vapor-phase conversion of Pt(PF3)3 into PtH(SiH3)(PF3)3 via SiH4 oxidative addition
functional: ωB97X-D3(BJ)
Hirshfeld charge on the Pt in the first reactant: -0.03 e
Si-H distance (reacting bond in the second reactant): 1.48 Å
Si-H Mayer bond order (reacting bond in the second reactant): 0.96
Hirshfeld charge on the Si in the second reactant: 0.29 e

the gas-phase oxidative addition Pt(acac)2 + H2 → PtH2(acac)2, acac: acetylacetonate
functional: ωB97X-D3(BJ)
Hirshfeld charge on the Pt in the first reactant: 0.34 e
H-H distance (reacting bond in the second reactant): 0.76 Å
H-H Mayer bond order (reacting bond in the second reactant): 1.00